Task: estimate the optB88-vdW result for sulvanite-type copper tantalum sulfide (P4̄3m).
Answer: mh* (harmonic average over directions) 0.783 m_e

Task: estimate the SCAN result for Ga2ScB3N6 (P-62m) (remark: doubtful: the result may owe much to the strain of another method's geometry).
Answer: effective mass of electrons 0.41 m_e